Calculated properties

formula, space group, functional, result
Sr2AgZn3 intermetallic, "Imm2, orthorhombic", DFT-r2SCAN, spectral width of the hyperbolic regime 0.00 eV; mean imaginary dielectric constant ε₂ due to interband transitions at wavelengths of 800 to 2500 nm 26
HfTi2Zn intermetallic, "P4/mmm, tetragonal", DFT-r2SCAN, 450 nm reflectance 49 %; 550 nm reflectance 57 %; 633 nm reflectance 60 %; 650 nm reflectance 61 %
potassium plutonium bromide (KPuBr4), "C2/m, monoclinic", r2SCAN+rVV10, m_e* along b 2.5 m₀
Te4O9, R-3, r2SCAN+rVV10, m_e* 1.10 m₀
Mg4CuZn2 intermetallic, "R-3m, rhombohedral", DFT-r2SCAN, abs(C_Q) for Zn 1.26 MHz; max. NQR freq. (Zn) 0.377 MHz
chromium vanadium telluride (CrVTe4), "C2/m, monoclinic", r2SCAN+rVV10, total magnetic moment per atom 0.65 μ_B/atom
La2Ga6Al intermetallic, "P-3m1, trigonal", DFT-r2SCAN, bulk elastic modulus 74 GPa
YNi4ZnGa2 intermetallic, "R-3m, rhombohedral", DFT-r2SCAN, g(E_F) 0.55 per eV per atom
gadolinium hafnium sulfide (Gd2HfS5), "Pnma, orthorhombic", r2SCAN shifted to the HSE06 gap, static refractive index n(0) 2.79; electronic contribution to the dielectric constant 7.81; n at 589 nm 3.04; optical birefringence (λ → ∞) 0.054; birefringence (λ = 589 nm) 0.068; direct absorption onset at α = 1 μm⁻¹ 2.44 eV
TaV4Mo, F-43m, DFT-r2SCAN, DOS at the Fermi level (SOC included) 0.26 per eV per atom
lithium thallium cadmium chloride (Li3Tl3CdCl8), "R-3m, rhombohedral", r2SCAN+rVV10 shifted to the HSE06 gap, direct absorption onset at α = 1 μm⁻¹ 4.06 eV; calculated absorption edge offset above E_g 1.13 eV; direct absorption onset at α = 10 μm⁻¹ 4.20 eV; absorption coefficient at 589 nm from direct transitions 0.00 per μm; ideal solar conversion efficiency of a 0.5 micron thick PV cell without phonon-assisted absorption 0.0 %
calcium niobium oxide (CaNb2O4), "Pbcm, orthorhombic", DFT-r2SCAN, average Bader volume of Ca 12.6 Å³; average Bader volume of Nb 11.3 Å³; average Bader volume of O 13.2 Å³
Ba2Co5P4, C2/m, DFT-r2SCAN, modulus of rigidity (G) 55.0 GPa; E-modulus 137 GPa; transverse contraction ratio 0.25; crystal density 6.29 g/cm^3; bulk modulus 88.7 GPa; universal anisotropy factor A_U 1.3
C10H8N2O8, "P2_1/c, monoclinic", r2SCAN+rVV10, ΔH_f -0.51 eV per atom
arsenic pentachloride (AsCl5), "Pmmn, orthorhombic", r2SCAN+rVV10, V/N 27.4 Å3/atom
lithium scandium osmium oxide (Li2ScOsO6), "P2_1/c, monoclinic", DFT-r2SCAN, Os–O nearest-neighbor distance 1.87 angstrom; Li–O nearest-neighbor distance 1.98 angstrom; Sc–O nearest-neighbor distance 2.07 angstrom